With r²SCAN, we obtain for ZnCu6Si (P-6m2) an ab-plane electron-phonon resistivity at 300 K of 8.268 μΩ·cm, a phonon resistivity ρph parallel to c at T = 300 K of 4.964 μΩ·cm, an electron-phonon coupling constant λ of 0.288 and a mean free path of electrons at 300 K of 14.88 nm.

Calculations on PdSrP (No. 194) with r²SCAN yield a room-temperature resistivity of 26.9 μΩ·cm.

Calculations on Sn3PdAu4 (No. 25) with r²SCAN+SOC yield an average volume per atom of 21.5 Å3/atom.

Calculations on Cu2Ti (No. 191) with r²SCAN yield a unit cell dimension a of 4.220 Å, a unit cell dimension c of 2.525 Å, a mass density of 7.461 g cm⁻³, an average nearest-neighbour interatomic distance of 2.466 Å and a shortest interatomic distance involving Cu of 2.436 Å.

Calculations on SnZn2CaSi (No. 119) with r²SCAN yield a mass density of 5.107 g cm⁻³, an average nearest-neighbour interatomic distance of 2.680 Å, a unit cell dimension a of 4.312 Å, a unit cell dimension c of 11.11 Å and a mean distance d_avg of the 8 nearest atoms from the Sn site of 2.862 Å.

Calculations on Cd5S3Te2 (I-4m2) (-2.25% uniaxial strain along [001], other dimensions held) with Stillinger-Weber (force field) (remark: without LO-TO splitting) yield a highest phonon wavenumber at q = 0 (without LO–TO splitting) of 382 cm^-1.

Calculations on PdIr2Zr (No. 123) with r²SCAN yield a room-temperature resistivity of 11.6 μΩ·cm.

With r²SCAN+rVV10, we obtain for GaFrS2 (No. 15) an electron effective mass m* of 0.28 m_e.

With MACE-MPA-0 (machine-learned potential), we obtain for NbZrGe2As2 (P4mm) an E_f of -0.60 eV/atom.

With PBEsol, we obtain for zirconium monogermanide (ZrGe) (No. 63) a lowest ω_opt(Γ) (< 0 if imaginary) of 102.5 cm^-1.

Calculations on TaCrBa2SO5 (No. 107) with OFR2 (remark: not the ground state) yield a computed band gap of 1.41 eV.

Calculations on Pd3Sr2Ge (No. 166) with HSEsol (remark: without LO-TO splitting) yield a highest phonon wavenumber at q = 0 (without LO–TO splitting) of 201 cm^-1.

With PET-OMat-S (machine-learned potential), we obtain for Cd3HgS2Te2 (P3m1) a lowest ω_opt(Γ) (< 0 if imaginary) of 18.06 cm^-1.

With vdW-DF3-opt2, we obtain for MoNb4Ta (No. 65) (under uniaxial strain of +1% in the [100] direction) a computed band gap of 0.00 eV.

With SevenNet-l3i5 (machine-learned potential), we obtain for Sn5RhCa (No. 123) a bulk modulus of 62 GPa.

With WC, we obtain for In2SbTe (P4/mmm) a lowest ω_opt(Γ) (< 0 if imaginary) of 23.69 cm^-1.

With PBEsol, we obtain for Al3BN4 (No. 215) (-0.5% (110) biaxial strain) a static relative permittivity of 9.8.

Calculations on BiLaLi2Se2S2 (No. 10) with PBEsol (remark: doubtful: the cell and its end members may not have kept one structure) yield an energy relative to the composition-weighted average of Li2LaBiSe4 and Li2LaBiS4 in their P2/m forms of 20.46 meV atom⁻¹.

Calculations on GePbS4 (No. 82) with PET-MAD-S 1.6 (machine-learned potential) yield a lowest ω_opt(Γ) (< 0 if imaginary) of 72.15 cm^-1.

Calculations on NbSe2Br2 (C2/m) (on the lattice of NbSe2I2) with r²SCAN+D3(BJ) yield a computed band gap of 1.26 eV.

With HSE06+D3, we obtain for Se3S (P1) a computed band gap of 2.32 eV.

Calculations on AgNi2Sn (P4/mmm) with PET-OMat-S (machine-learned potential) yield an average volume per atom of 14.8 Å3/atom.

With mBEEF, we obtain for Ag8B3C (No. 221) a density of states within about 0.4 eV of the Fermi energy of 0.426 states/eV per atom.

Calculations on lead niobate (PbNb2O6) (No. 12) with r²SCAN yield a lowest ω_opt(Γ) (< 0 if imaginary) of 51.16 cm^-1.